Task: estimate the rev-vdW-DF2//r2SCAN+rVV10 result for the etch step (*Si)2SiF2 + HF(g) + HF(g) → (*Si)SiF3 + *SiH + HF(g) (HF breaking the Si-Si back bond, with a second HF as the proton's relay; once the site has reacted with 1 HF) on dimer-reconstructed Si(100)-(2×1) surface with each dimer atom capped by one H (cell area 1.18 nm²) (remark: not checked against measurements; other bonds change too).
Answer: energy change of reaction, separated reactants to products after desorption -1.11 eV, reaction energy with products still adsorbed, relative to the separated reactants -1.31 eV and ΔE$_{des}$ of the gaseous product 0.21 eV

Task: estimate the r2SCAN+rVV10 result for calcium- and titanium-codoped wurtzite AlN, with 8.33% and 8.33% of cation sites occupied, respectively ((0001) film, equibiaxial strain +1%, one SQS realization (Al$_{40}$Ca$_4$Ti$_4$N$_{48}$), single polarization domain) (remark: this method missed its lab check).
Answer: effective piezoelectric coefficient d$_{33}$,f of a clamped film along the film normal 7.01 pm/V

Task: estimate the r2SCAN + transition-state theory with a kT/h prefactor result for regular O atom near the a-HfO$_2$/a-InGa$_3$Zn$_2$O$_8$ interface (1.7 Å into the amorphous InGa3Zn2O8 from interface 2, total charge +1, reaction: O-H → H on another O, sought towards the channel's middle) (remark: one path at one site in one model; not checked against measurements).
Answer: base-10 logarithm of the zero-point-corrected forward rate in s⁻¹ at 125 °C 8.6, base-10 logarithm of the zero-point-corrected forward rate in s⁻¹ at 400 °C 10.6, log10 k$_r$ (s⁻¹, ZPE-corrected, T = 125 °C) 0.7 and log10 k$_r$ (s⁻¹, ZPE-corrected, T = 400 °C) 5.9

Task: estimate the DFT (PBEsol) result for rutile TiO$_2$ with 1 Ti replaced by Y and 1 by Ta in a supercell of 16 formula units (T = 0 K, single domain, strain fixed at the zero-stress geometry, most favorable configuration found, SG Cm, ideal rutile cell axes, a ≤ b) (remark: the same calculation in r2SCAN+rVV10 missed its lab check; the rutile cell can't hold a distortion that may lower it; functionals disagree on how polar it is; undoped rutile TiO2 comes out much too soft).
Answer: b-axis relative permittivity between −1 and +1 MV/cm 283, change in b-axis polarization from 0 to 1 MV/cm, for the stiffer sign of the field 24.07 μC/cm², energy storage density at 1 MV/cm along b, in the stiffer direction 11.10 J/cm³, b-axis polarization induced by a 1 MV/cm field of the softer polarity 25.95 μC/cm² and stored energy density ∫E dP from 0 to 1 MV/cm along b, on the softer side of the P–E curve 12.12 J/cm³

Q: What does rev-vdW-DF2//r2SCAN+rVV10 give for the ligand transfer F* + HI → I* + HF, which hands I to a top In atom (originally bonded to 3 O and 3 F) on In$_2$O$_3$(111) (bixbyite, Ia-3, fluorinated surface, 3.4 F/nm²) (cell area 1.78 nm²) (remark: r2SCAN+rVV10 missed its lab check on barriers)?
A: The intrinsic activation energy (relative to the adsorbed reactant) is 0.56 eV, the transition-state energy relative to the separated reactants is 0.31 eV, the reverse barrier from the adsorbed products is 1.84 eV and the highest overall barrier between any state and a later state, with the desorption step counted is 0.93 eV.

Q: What does PBE0-D3(BJ) give for the gas-phase reaction AuMe(PH3) → AuMe + PH3?
A: The R(Au-P_LG) in the reactant, LG = leaving group is 2.275 Å, the total Wiberg-Mayer bond order to the dissociating ligand is 0.48, the relaxed force constant of the breaking bond is 166 N/m, the Σq_Bader over the atoms of the leaving ligand, reactant state is 0.28 e and the non-ZPE-corrected dissociation energy to fragments in their unrelaxed geometries is 159 kJ mol⁻¹.

Task: estimate the r2SCAN+SOC result for A15 Nb$_3$Os (structure optimized with r2SCAN).
Answer: ⟨v$_F$⟩ 4.83 ×10⁵ m/s

Task: estimate the r2SCAN+rVV10 result for a short-circuited capacitor of tetragonal P4mm PbTiO$_3$(001) with VN(001) electrodes (17 cation planes thick, ending in TiO2, rock-salt VN strained to fit the film, abrupt single-domain model) (remark: not checked against measurements; the electrode is strained by up to 5.3%).
Answer: out-of-plane strain at the film center relative to bulk with the same in-plane lattice parameters -1.6 %

Task: estimate the r2SCAN meta-GGA result for antipolar o-HfO$_2$ (Pbca) containing 12.5% Gd and 6.25% Ti on a cation basis plus compensating V_O on 3.12% of the O sublattice (σ = 0, single SQS configuration, Hf$_{26}$Gd$_4$Ti$_2$O$_{62}$) (remark: not checked against measurements; 4f levels left out).
Answer: calculated energy band gap (counting any defect levels) 3.54 eV

Q: What does r2SCAN meta-GGA give for Zr on Al's site paired with one Al vacancy in tetragonal zirconium trialuminide (I4/mmm, #139) (Al3Zr-type structure) (remark: this method missed its lab check on diffusion in compounds; may not be converged with the cell's size)?
A: The migration barrier along c is 2.41 eV and the activation energy for diffusion along c (formation + migration), stoichiometric crystal at 300 °C is 5.50 eV.

Q: What does ωB97M-V/SMD//B3LYP-D4 give for water-induced Si–O bond scission in aqueous Si(OH)F$_2$-OSiH$_3$ (a molecular model of SiO$_2$) (associative mechanism, in pure water, 3 extra water molecules treated explicitly) (remark: this method missed its lab check)?
A: The gas-phase electronic contribution to ΔG‡ at 25 °C is 2.8 kJ mol⁻¹, the implicit solvation contribution to the free energy barrier at 25 °C is -16.2 kJ mol⁻¹, the ΔZPE‡ at 25 °C is 8.2 kJ mol⁻¹, the finite-temperature enthalpy correction to the Gibbs free energy barrier (without ZPVE) at 25 °C is -2.5 kJ mol⁻¹ and the contribution of the entropy of activation to ΔG‡ at 25 °C (−TΔS‡) is 48.9 kJ mol⁻¹.

Task: estimate the r2SCAN meta-GGA result for a germanium-site vacancy adjacent to a substitutional antimony impurity at the silicon site in zinc-blende Si$_{0.5}$Ge$_{0.5}$ (ordered alloy, total magnetic moment 1 μB for q = 0 and 0 μB for q = -1) (remark: the same atoms are lower as another defect; may be a broken-symmetry spin state; it has rearranged away from the named sites; this method missed its lab check).
Answer: E(0/−1) - E$_{VBM}$ 0.47 eV and E$_{CBM}$ - E(0/−1) 0.30 eV